Relaxed structures from a DFT study of these cases:
- bis(hexafluoroacetylacetonato)copper adsorbed on a full inhibitor layer of butanethiol (bound by BuSH → C4H9S* + ½ H2; 6.1 per nm²) on bare Cu(111)
- the reaction Cu(hfac)2 → Cu(hfac)* + hfac* (Cu(hfac)2 = bis(hexafluoroacetylacetonato)copper) at a full inhibitor layer of butanethiol (bound by BuSH → C4H9S* + ½ H2; 6.1 per nm²) on bare Cu(111)
- the reaction [C4H9S]* + Cu(hfac)2 → hfac* + [C4H9S]Cu(hfac)* (Cu(hfac)2 = bis(hexafluoroacetylacetonato)copper) at a full inhibitor layer of butanethiol (bound by BuSH → C4H9S* + ½ H2; 6.1 per nm²) on bare Cu(111)
- bis(hexafluoroacetylacetonato)copper adsorbed on a full inhibitor layer of butanethiol (bound by BuSH → C4H9S* + ½ H2; 6.1 per nm²), less one molecule per cell, on bare Cu(111)
- the reaction [C4H9S]* + Cu(hfac)2 → hfac* + [C4H9S]Cu(hfac) (Cu(hfac)2 = bis(hexafluoroacetylacetonato)copper) at a full inhibitor layer of butanethiol (bound by BuSH → C4H9S* + ½ H2; 6.1 per nm²), less one molecule per cell, on bare Cu(111)

They can include metastable forms and reference structures, such as a clean host or a free molecule. Learned potentials proposed many of the starting structures, and made any amorphous part.

A slab (C37Cu108F6H73O2S8), relaxed in r2SCAN+rVV10 with the first 54 atoms held:
234
Lattice="13.0813 0 0 -6.5407 11.3288 0 0 0 32.5" pbc="T T F"
Cu 2.907 0 6
Cu 7.267 0 6
Cu 11.628 0 6
Cu 0.727 1.259 6
Cu 5.087 1.259 6
Cu 9.448 1.259 6
Cu -1.454 2.518 6
Cu 2.907 2.518 6
Cu 7.267 2.518 6
Cu 0.727 3.776 6
Cu 5.087 3.776 6
Cu 9.448 3.776 6
Cu -1.454 5.035 6
Cu 2.907 5.035 6
Cu 7.267 5.035 6
Cu -3.634 6.294 6
Cu 0.727 6.294 6
Cu 5.087 6.294 6
Cu -1.454 7.553 6
Cu 2.907 7.553 6
Cu 7.267 7.553 6
Cu -3.634 8.811 6
Cu 0.727 8.811 6
Cu 5.087 8.811 6
Cu -5.814 10.07 6
Cu -1.453 10.07 6
Cu 2.907 10.07 6
Cu 1.454 0 8.056
Cu 5.814 0 8.056
Cu 10.174 0 8.056
Cu -0.727 1.259 8.056
Cu 3.634 1.259 8.056
Cu 7.994 1.259 8.056
Cu 1.454 2.518 8.056
Cu 5.814 2.518 8.056
Cu 10.174 2.518 8.056
Cu -0.727 3.776 8.056
Cu 3.634 3.776 8.056
Cu 7.994 3.776 8.056
Cu -2.907 5.035 8.056
Cu 1.454 5.035 8.056
Cu 5.814 5.035 8.056
Cu -0.727 6.294 8.056
Cu 3.634 6.294 8.056
Cu 7.994 6.294 8.056
Cu -2.907 7.553 8.056
Cu 1.454 7.553 8.056
Cu 5.814 7.553 8.056
Cu -5.087 8.811 8.056
Cu -0.727 8.811 8.056
Cu 3.634 8.811 8.056
Cu -2.907 10.07 8.056
Cu 1.454 10.07 8.056
Cu 5.814 10.07 8.056
Cu 10.889 1.245 10.136
Cu 2.18 1.258 10.148
Cu 6.529 1.253 10.131
Cu 0.008 2.508 10.1
Cu 4.377 2.545 10.118
Cu 8.721 2.507 10.089
Cu -2.168 3.754 10.091
Cu 2.192 3.768 10.097
Cu 6.537 3.764 10.098
Cu -0.011 5.02 10.127
Cu 4.345 5.046 10.138
Cu 8.729 5.019 10.108
Cu -2.184 6.304 10.115
Cu 2.185 6.3 10.098
Cu 6.509 6.278 10.069
Cu -0.025 7.525 10.1
Cu 4.357 7.509 10.097
Cu 8.699 7.516 10.114
Cu -2.197 8.805 10.106
Cu 2.182 8.796 10.107
Cu 6.505 8.778 10.097
Cu -4.356 10.083 10.091
Cu -0.023 10.077 10.103
Cu 4.354 10.065 10.096
Cu -2.179 11.313 10.124
Cu 2.181 11.295 10.106
Cu 6.537 11.316 10.074
Cu 9.447 1.23 12.144
Cu -1.444 2.554 12.147
Cu 2.949 2.595 12.147
Cu 7.26 2.581 12.135
Cu 0.738 3.692 12.134
Cu 9.466 3.705 12.116
Cu -1.444 5.054 12.143
Cu 2.901 5.055 12.134
Cu 7.322 5.056 12.069
Cu 0.728 6.368 12.14
Cu 2.94 7.519 12.148
Cu 7.194 7.502 12.141
Cu -3.708 8.79 12.101
Cu 0.733 8.809 12.062
Cu 5.071 8.764 12.097
Cu 7.253 9.99 12.081
Cu 5.104 11.25 12.139
Cu 0.719 11.252 12.147
Cu 0.733 1.198 12.157
Cu 5.089 1.274 12.153
Cu 5.11 3.868 12.199
Cu -3.649 6.376 12.18
Cu -1.454 7.568 12.205
Cu -1.463 10.064 12.212
Cu 2.921 10.067 12.194
Cu -3.67 11.226 12.191
S 5.819 5.563 13.635
S 3.544 1.267 13.888
S 7.895 1.254 13.883
S 12.282 1.25 13.914
S 1.353 5.043 13.869
S 10.091 5.018 13.874
S 3.542 8.77 14.014
S -1.521 8.805 14.119
H 0.7 9.626 14.635
H 5.625 9.829 14.64
H 0.626 7.86 14.738
H 5.756 8.06 14.662
H 7.235 4.133 14.991
C 0.102 8.784 15
C 5.131 8.907 14.958
H 9.745 2.012 15.22
H 1.004 2.127 15.249
H 3.179 4.282 15.228
C 6.758 5.102 15.16
H 7.558 5.845 15.231
H -1.32 6.078 15.223
H 3.043 6.054 15.24
H 9.557 0.249 15.292
H 5.218 0.252 15.268
H 0.933 0.365 15.338
H 5.376 2.018 15.256
H -1.192 4.309 15.296
C 2.483 5.119 15.329
C -1.886 5.152 15.349
C 4.668 1.192 15.356
C 9.023 1.203 15.35
C 0.331 1.277 15.384
H 5.237 4.233 16.414
C 5.913 5.096 16.423
H 5.27 5.984 16.447
C -0.088 8.891 16.501
C 4.924 8.912 16.461
C 3.87 1.275 16.643
C 8.227 1.349 16.632
H 3.251 2.18 16.631
H -1.065 2.306 16.64
H 7.669 2.292 16.6
H 1.087 4.12 16.616
H 9.738 4.257 16.647
C 1.674 5.046 16.609
C -2.702 5.148 16.626
H 0.946 5.865 16.628
H -3.374 6.013 16.628
H 3.178 0.427 16.698
H 7.477 0.554 16.698
H 11.869 0.564 16.698
C -0.48 1.379 16.661
H -0.673 9.79 16.732
H 4.346 8.033 16.772
H 6.845 8.031 16.849
H 1.842 9.774 16.798
H 4.339 9.79 16.761
H 6.861 9.782 16.809
H -0.679 8.043 16.866
H 1.823 8.043 17.019
C 6.282 8.919 17.153
C 1.252 8.956 17.226
H 7.487 4.226 17.61
C 6.784 5.063 17.679
H 7.411 5.962 17.699
H 5.481 2.121 17.791
H 9.912 2.077 17.751
H -1.115 4.337 17.831
H 3.301 4.31 17.807
H 5.375 0.38 17.896
H 9.631 0.359 17.935
C 0.383 1.35 17.921
C 4.769 1.292 17.877
C 9.12 1.329 17.869
H 1.152 2.127 17.852
C 2.548 5.105 17.856
C -1.824 5.172 17.873
H 3.11 6.048 17.863
H -1.211 6.08 17.87
H 0.93 0.4 17.964
C 6.178 8.972 18.672
C 1.097 9.152 18.726
H 0.46 10.014 18.943
H 5.432 4.02 19.026
C 5.992 4.957 18.976
H 5.676 7.987 18.983
H 5.674 9.902 18.979
H 7.829 2.547 19.118
C 1.744 4.98 19.14
H 5.263 5.767 19.071
C 3.987 1.414 19.178
C -0.431 1.541 19.194
C 8.361 1.593 19.161
H 3.392 2.332 19.199
H -0.922 2.517 19.204
H 1.194 4.036 19.171
H 9.845 4.191 19.197
C -2.629 5.1 19.163
H 1.013 5.788 19.222
H 0.644 8.278 19.202
H 7.146 8.956 19.174
H 2.062 9.33 19.211
H 3.297 0.575 19.301
H 11.864 0.788 19.293
H -3.306 5.953 19.25
H 7.621 0.814 19.357
H 6.65 4.995 19.846
H 4.653 1.43 20.043
H 9.042 1.632 20.011
H 2.386 5.029 20.02
H -1.979 5.099 20.04
Cu 4.467 8.616 19.958
H 0.197 1.478 20.086
O 3.224 7.534 20.881
O 4.103 10.34 20.899
F 0.463 6.836 21.567
C 2.5 8.014 21.801
C 3.266 10.359 21.833
F 10.428 1.319 22.061
C 2.462 9.312 22.302
C 1.518 6.991 22.395
F 8.375 0.803 22.53
F 2.097 5.796 22.541
C 9.649 0.37 22.578
H 1.789 9.522 23.12
F 1.036 7.364 23.588
F 9.973 0.232 23.876

A molecule (C9CuF6H10O2S, net moment 1 μB), relaxed in r2SCAN+rVV10:
29
C9CuF6H10O2S
C 3.397 0.434 -1.592
C 2.405 0.046 -2.68
C 1.011 -0.227 -2.122
C 0.015 -0.604 -3.205
S -1.677 -0.964 -2.632
H 4.388 0.627 -2.006
H 3.073 1.336 -1.07
H 3.494 -0.361 -0.85
H 2.762 -0.844 -3.208
H 2.343 0.844 -3.427
H 1.063 -1.035 -1.383
H 0.648 0.664 -1.595
H 0.345 -1.494 -3.746
H -0.08 0.197 -3.944
Cu -1.629 -0.516 -0.598
F 0.513 -2.553 2.901
C -0.743 -2.16 3.153
F -0.784 -1.695 4.409
F -1.535 -3.237 3.087
C -1.184 -1.113 2.118
O -1.166 -1.551 0.938
C -1.54 0.161 2.555
C -1.938 1.147 1.655
C -2.32 2.535 2.192
F -3.583 2.826 1.858
F -1.523 3.469 1.657
F -2.216 2.62 3.525
O -2.033 1.06 0.402
H -1.508 0.387 3.608

A slab (C42Cu109F12H74O4S8, net moment 0.6 μB), relaxed in r2SCAN+rVV10 with the first 54 atoms held:
249
Lattice="13.0813 0 0 -6.5407 11.3288 0 0 0 30" pbc="T T F"
Cu 2.907 0 6
Cu 7.267 0 6
Cu 11.628 0 6
Cu 0.727 1.259 6
Cu 5.087 1.259 6
Cu 9.448 1.259 6
Cu -1.454 2.518 6
Cu 2.907 2.518 6
Cu 7.267 2.518 6
Cu 0.727 3.776 6
Cu 5.087 3.776 6
Cu 9.448 3.776 6
Cu -1.454 5.035 6
Cu 2.907 5.035 6
Cu 7.267 5.035 6
Cu -3.634 6.294 6
Cu 0.727 6.294 6
Cu 5.087 6.294 6
Cu -1.454 7.553 6
Cu 2.907 7.553 6
Cu 7.267 7.553 6
Cu -3.634 8.811 6
Cu 0.727 8.811 6
Cu 5.087 8.811 6
Cu -5.814 10.07 6
Cu -1.453 10.07 6
Cu 2.907 10.07 6
Cu 1.454 0 8.056
Cu 5.814 0 8.056
Cu 10.174 0 8.056
Cu -0.727 1.259 8.056
Cu 3.634 1.259 8.056
Cu 7.994 1.259 8.056
Cu 1.454 2.518 8.056
Cu 5.814 2.518 8.056
Cu 10.174 2.518 8.056
Cu -0.727 3.776 8.056
Cu 3.634 3.776 8.056
Cu 7.994 3.776 8.056
Cu -2.907 5.035 8.056
Cu 1.454 5.035 8.056
Cu 5.814 5.035 8.056
Cu -0.727 6.294 8.056
Cu 3.634 6.294 8.056
Cu 7.994 6.294 8.056
Cu -2.907 7.553 8.056
Cu 1.454 7.553 8.056
Cu 5.814 7.553 8.056
Cu -5.087 8.811 8.056
Cu -0.727 8.811 8.056
Cu 3.634 8.811 8.056
Cu -2.907 10.07 8.056
Cu 1.454 10.07 8.056
Cu 5.814 10.07 8.056
Cu 2.171 1.249 10.14
Cu 6.53 1.244 10.132
Cu 10.888 1.247 10.139
Cu -0.01 2.504 10.076
Cu 4.358 2.524 10.114
Cu 8.718 2.519 10.102
Cu 2.184 3.749 10.095
Cu 6.525 3.744 10.107
Cu 10.893 3.749 10.101
Cu -0.039 5.023 10.09
Cu 4.356 5.025 10.103
Cu 8.717 5.024 10.109
Cu -2.19 6.298 10.096
Cu 2.184 6.3 10.094
Cu 6.523 6.301 10.104
Cu -0.008 7.542 10.074
Cu 4.36 7.524 10.116
Cu 8.719 7.529 10.101
Cu -2.192 8.802 10.134
Cu 2.174 8.801 10.135
Cu 6.531 8.805 10.132
Cu -4.359 10.066 10.094
Cu 0.003 10.064 10.096
Cu 4.365 10.066 10.096
Cu -2.178 11.316 10.093
Cu 2.184 11.313 10.094
Cu 6.544 11.313 10.102
Cu 5.095 1.28 12.143
Cu 9.456 1.264 12.149
Cu 0.725 3.802 12.092
Cu -1.448 5.026 12.139
Cu 2.865 5.025 12.103
Cu 7.276 5.024 12.078
Cu 0.726 6.248 12.09
Cu -1.435 7.477 12.145
Cu -3.626 8.793 12.147
Cu 0.73 8.765 12.143
Cu 5.094 8.776 12.145
Cu -5.806 10.12 12.141
Cu -1.445 10.123 12.136
Cu 2.913 10.116 12.136
Cu -3.629 11.27 12.139
Cu 0.736 11.259 12.137
Cu 0.728 1.289 12.154
Cu -1.433 2.57 12.153
Cu 2.877 2.598 12.19
Cu 7.27 2.579 12.163
Cu 9.463 3.745 12.174
Cu 5.092 3.775 12.204
Cu -3.62 6.308 12.172
Cu 5.092 6.277 12.203
Cu 2.876 7.452 12.186
Cu 7.266 7.467 12.154
Cu 5.097 11.262 12.152
S 3.582 1.229 13.882
S 12.277 1.249 13.908
S 7.922 1.251 13.888
S -0.817 8.797 13.88
S 3.569 8.811 13.874
S 7.917 8.772 13.883
S 10.075 5.03 13.993
S 4.994 5.03 14.093
H 7.137 4.141 14.797
H 7.13 5.912 14.827
H -0.926 4.152 14.885
H -0.954 5.929 14.928
C -1.533 5.026 15.138
C 6.552 5.02 15.088
H 1.034 0.433 15.234
H 5.426 0.446 15.211
H 9.792 0.571 15.243
H 0.902 7.797 15.239
H 5.406 9.53 15.246
H 1.013 9.563 15.236
H 0.925 2.198 15.291
H 5.219 2.206 15.323
H 9.531 2.324 15.301
H -3.57 7.648 15.274
H 5.171 7.769 15.31
C 0.324 8.72 15.333
H -3.304 9.401 15.265
C 4.698 1.246 15.361
C 0.347 1.273 15.362
C 9.037 1.35 15.365
C -4.062 8.621 15.362
C 4.664 8.736 15.366
H 3.355 0.12 16.599
H 7.746 0.206 16.641
C 3.901 1.071 16.639
C 8.24 1.186 16.644
C -2.032 4.978 16.568
C 6.231 4.989 16.571
H -1.195 7.945 16.639
C -4.863 8.756 16.642
C -0.479 8.776 16.615
C 3.847 8.888 16.634
H -5.385 9.721 16.642
H -1.077 9.695 16.628
H 3.312 9.845 16.609
H 12.055 0.252 16.654
C -0.442 1.18 16.653
H 3.147 1.861 16.71
H 7.437 1.931 16.679
H 11.911 1.998 16.703
H 10.401 4.103 16.689
H 7.438 7.987 16.68
H 3.083 8.106 16.67
H 5.597 4.122 16.795
H -2.67 5.849 16.757
H 5.639 5.871 16.843
H 8.082 4.05 17.106
H 8.132 5.793 17.167
H -0.271 4.069 17.418
C 7.503 4.93 17.409
H -0.292 5.817 17.538
C -0.926 4.927 17.616
H 1.208 0.414 17.797
H 5.598 0.371 17.776
H 9.936 0.588 17.825
H 1.006 7.803 17.83
C 0.416 8.724 17.845
H -3.154 9.383 17.782
H 1.14 9.545 17.799
H 5.517 9.552 17.823
C 4.789 1.102 17.882
C 0.464 1.214 17.88
C 9.116 1.312 17.887
H 5.275 2.082 17.949
H 1.035 2.15 17.886
H 9.591 2.301 17.895
F 2.493 5.859 17.932
H -3.495 7.674 17.909
H 5.196 7.836 17.94
C -3.972 8.661 17.877
C 4.708 8.816 17.893
F 3.426 4 18.526
C 7.236 4.886 18.906
C -1.517 4.825 19.016
C 3.028 5.205 18.975
H -2.178 3.958 19.102
C -0.36 8.801 19.148
H 7.87 0.116 19.203
H 12.186 0.151 19.199
C 4.011 0.825 19.162
C -0.304 1.07 19.186
C 8.338 1.104 19.179
H 6.565 4.062 19.162
H -1.053 7.958 19.244
C -4.728 8.907 19.174
C 3.904 9.05 19.166
H -0.945 9.723 19.214
H -5.226 9.88 19.164
H 3.461 10.049 19.174
H -2.931 11.138 19.171
H 3.162 1.505 19.252
H 7.545 1.847 19.284
H -0.99 1.907 19.337
H -2.112 5.708 19.263
H 6.761 5.807 19.252
H 7.59 8.145 19.343
H 3.091 8.328 19.262
F 4.128 5.876 19.353
H 8.16 4.757 19.474
H -0.745 4.722 19.78
H 4.639 0.942 20.047
H 0.374 1.035 20.039
H 0.322 8.773 19.995
H -4.052 8.894 20.031
H 8.986 1.182 20.054
C 2.033 5.113 20.146
H 4.533 8.959 20.053
O 1.439 6.193 20.396
H 2.566 3.075 20.484
C 1.939 3.889 20.806
F 8.593 6.48 21.411
F 0.371 10.928 21.687
Cu 0.057 6.342 21.802
C 1.089 3.691 21.899
F 1.974 1.458 22.04
O -1.878 6.367 22.083
O 0.285 8.21 22.29
O 0.274 4.499 22.398
C -2.524 7.407 22.356
C -4.04 7.165 22.476
C -0.672 8.986 22.539
F -0.1 1.763 22.588
C 1.115 2.325 22.61
F -4.748 8.302 22.556
C -2.037 8.697 22.58
H -2.733 9.487 22.807
C -0.226 10.437 22.791
F -1.246 11.255 23.09
F 8.776 6.439 23.569
F 0.657 10.492 23.791
F 1.48 2.479 23.887

A slab (C42Cu109F12H74O4S8, net moment 0.7 μB), relaxed in r2SCAN+rVV10 with the first 54 atoms held:
249
Lattice="13.0813 0 0 -6.5407 11.3288 0 0 0 30" pbc="T T F"
Cu 2.907 0 6
Cu 7.267 0 6
Cu 11.628 0 6
Cu 0.727 1.259 6
Cu 5.087 1.259 6
Cu 9.448 1.259 6
Cu -1.454 2.518 6
Cu 2.907 2.518 6
Cu 7.267 2.518 6
Cu 0.727 3.776 6
Cu 5.087 3.776 6
Cu 9.448 3.776 6
Cu -1.454 5.035 6
Cu 2.907 5.035 6
Cu 7.267 5.035 6
Cu -3.634 6.294 6
Cu 0.727 6.294 6
Cu 5.087 6.294 6
Cu -1.454 7.553 6
Cu 2.907 7.553 6
Cu 7.267 7.553 6
Cu -3.634 8.811 6
Cu 0.727 8.811 6
Cu 5.087 8.811 6
Cu -5.814 10.07 6
Cu -1.453 10.07 6
Cu 2.907 10.07 6
Cu 1.454 0 8.056
Cu 5.814 0 8.056
Cu 10.174 0 8.056
Cu -0.727 1.259 8.056
Cu 3.634 1.259 8.056
Cu 7.994 1.259 8.056
Cu 1.454 2.518 8.056
Cu 5.814 2.518 8.056
Cu 10.174 2.518 8.056
Cu -0.727 3.776 8.056
Cu 3.634 3.776 8.056
Cu 7.994 3.776 8.056
Cu -2.907 5.035 8.056
Cu 1.454 5.035 8.056
Cu 5.814 5.035 8.056
Cu -0.727 6.294 8.056
Cu 3.634 6.294 8.056
Cu 7.994 6.294 8.056
Cu -2.907 7.553 8.056
Cu 1.454 7.553 8.056
Cu 5.814 7.553 8.056
Cu -5.087 8.811 8.056
Cu -0.727 8.811 8.056
Cu 3.634 8.811 8.056
Cu -2.907 10.07 8.056
Cu 1.454 10.07 8.056
Cu 5.814 10.07 8.056
Cu 2.161 1.232 10.127
Cu 6.526 1.24 10.128
Cu 10.879 1.265 10.113
Cu -0.018 2.489 10.088
Cu 4.372 2.512 10.108
Cu 8.708 2.524 10.084
Cu 6.529 3.748 10.117
Cu 2.178 3.75 10.07
Cu 10.894 3.759 10.149
Cu -0.034 5.026 10.096
Cu 4.357 5.022 10.091
Cu 8.71 5.03 10.085
Cu -2.191 6.289 10.118
Cu 2.189 6.3 10.097
Cu 6.526 6.305 10.102
Cu -0.008 7.546 10.079
Cu 4.367 7.53 10.114
Cu 8.714 7.539 10.137
Cu -2.194 8.79 10.115
Cu 2.176 8.801 10.128
Cu 6.519 8.809 10.11
Cu -4.353 10.066 10.124
Cu 0.019 10.067 10.111
Cu 4.36 10.064 10.071
Cu -6.524 11.3 10.116
Cu -2.188 11.32 10.09
Cu 2.182 11.313 10.094
Cu 9.43 1.283 12.121
Cu 2.881 2.54 12.088
Cu 0.73 3.769 12.067
Cu 9.384 3.756 12.14
Cu 2.86 4.996 12.095
Cu 7.247 5.048 12.087
Cu 0.745 6.266 12.087
Cu -1.435 10.086 12.077
Cu 2.94 10.139 12.133
Cu 5.083 11.319 12.077
Cu 0.731 1.228 12.187
Cu 5.103 1.252 12.166
Cu 11.615 2.52 12.214
Cu 7.261 2.568 12.17
Cu 5.074 3.753 12.193
Cu -1.377 5.039 12.185
Cu 5.087 6.281 12.184
Cu 9.409 6.298 12.173
Cu -1.449 7.509 12.155
Cu 2.908 7.451 12.171
Cu 7.189 7.53 12.156
Cu -3.568 8.827 12.174
Cu 0.766 8.783 12.16
Cu 5.039 8.821 12.155
Cu 7.246 10.049 12.18
Cu -3.625 11.31 12.198
Cu 0.747 11.277 12.172
S -2.876 5.015 13.886
S -4.985 8.765 13.925
S 3.313 8.818 13.921
S 3.789 1.049 14.005
S 7.704 1.263 13.972
S 4.764 5.041 14.028
S -0.496 8.373 13.98
S -0.435 1.709 14.076
H 1.465 3.184 14.329
H 9.984 0.588 14.533
C 0.547 3.035 14.911
H -0.042 3.954 14.855
H 6.862 4.197 14.91
H 1.306 7.029 14.892
H 5.412 8.129 14.941
H -0.911 11.106 14.925
C 9.201 1.141 15.059
H -0.277 6.246 15.097
H 9.558 2.164 15.208
C 6.163 4.969 15.243
H 6.664 5.942 15.208
C 0.265 7.19 15.18
H -2.462 10.325 15.244
H -4.588 10.798 15.161
C 4.555 8.712 15.289
C -1.934 11.281 15.258
H -2.608 6.841 15.424
C -5.194 9.914 15.371
H 6.844 10.227 15.382
C -3.076 5.857 15.525
H 4.873 9.739 15.479
H 8.931 6.001 15.663
H 2.948 3.318 16.197
H 3.57 7.08 16.249
H 2.05 10.737 16.155
C 0.912 2.694 16.343
C 8.836 0.458 16.362
H 1.215 1.643 16.411
H -1.397 4.871 16.434
H 1.844 4.628 16.528
C 3.907 8.09 16.511
C 4.579 0.598 16.628
H 5.188 1.51 16.608
H 5.104 3.704 16.612
H 10.171 4.016 16.615
C 5.588 4.686 16.621
C -2.466 5.016 16.63
C 0.143 7.807 16.559
H 0.677 8.764 16.565
H -3.745 8.895 16.587
C -4.797 9.202 16.648
H 7.705 8.276 16.742
H 7.93 0.914 16.776
H 8.021 3.351 16.798
C 2.068 3.588 16.79
H 4.795 5.412 16.82
H -0.908 8.052 16.751
H 3.009 8.659 16.776
H 3.559 0.915 16.874
H 10.869 0.082 16.988
H 0.041 2.813 16.998
C 9.961 0.548 17.391
H 5.763 7.501 17.424
H 1.728 6.709 17.518
H -0.396 10.725 17.485
H 10.216 1.602 17.554
H 7.235 5.642 17.629
C 6.629 4.733 17.738
H 0.157 5.952 17.651
C 0.668 6.92 17.678
C 4.85 8.036 17.709
H -1.996 10.035 17.651
C -1.439 10.978 17.705
C 7.524 3.503 17.76
H -4.412 10.971 17.819
C -5.011 10.057 17.894
H 7.026 10.386 17.94
H 6.929 2.609 17.965
C -2.646 5.628 18.017
H -2.192 6.625 18.039
H 5.16 9.054 17.969
H 9.369 5.78 18.216
C 2.367 3.478 18.274
H 8.293 3.572 18.531
H 2.526 2.436 18.567
H 3.263 4.039 18.553
H 2.786 10.175 18.58
H 6.116 4.824 18.7
H 3.929 6.337 18.703
C 3.039 11.23 18.716
H 1.533 3.862 18.871
H -0.969 4.589 18.927
C 4.222 7.367 18.924
C 0.472 7.567 19.037
C 4.99 0.227 19.107
H 10.575 3.763 19.12
C -2.036 4.75 19.102
H 0.962 8.544 19.086
H -3.597 8.978 19.131
H 8.708 0.396 19.155
H 5.537 1.168 19.198
H 3.327 7.9 19.25
C -4.642 9.296 19.159
H -0.589 7.719 19.257
H 7.827 8.397 19.269
H 3.947 0.43 19.366
H 3.85 11.284 19.443
F -0.372 1.706 19.474
H 0.893 6.946 19.832
H 4.91 7.342 19.771
H -1.155 10.868 19.858
H -2.14 5.189 20.094
H -4.78 9.903 20.055
F 5.11 3.336 20.741
C -0.278 1.636 20.822
F 0.141 0.398 21.125
F -2.912 7.428 21.155
F 11.581 1.795 21.323
C 0.688 2.728 21.318
H 2.318 1.342 21.442
O 0.163 3.864 21.413
C 2.021 2.375 21.529
F 3.504 9.348 21.461
C 4.461 2.923 21.849
C 2.986 3.351 21.767
F 4.612 1.592 21.933
O 2.825 4.591 21.886
Cu 1.111 5.505 21.886
F -2.447 9.351 22.038
O -0.617 6.376 22.082
O 2.075 7.174 22.192
C -0.787 7.618 22.176
C -2.271 8.025 22.171
C 1.538 8.307 22.276
C 0.178 8.617 22.277
H -0.13 9.648 22.344
F 1.983 10.666 22.258
C 2.552 9.459 22.397
F 5.062 3.474 22.903
F -2.861 7.646 23.31
F 3.147 9.421 23.596
